Q: What does r2SCAN give for the (110) surface of NiAl6TiO12 in P-1?
A: The surface energy σ is 1.7 J/m2.